ZnInAlSe4 (zinc indium aluminum selenide) (space group I-4), (211) surface plane by r²SCAN+rVV10 -> surface energy σ 0.70 J/m²
Mg2VO3 (magnesium vanadium oxide) (space group C2/m), temperature: 300 by Boltzmann equation in the hybrid HSE06 -> mode-averaged relative phonon linewidth ⟨Γ/ω⟩ (HSE06 + BTE, 300 K) 0.70 %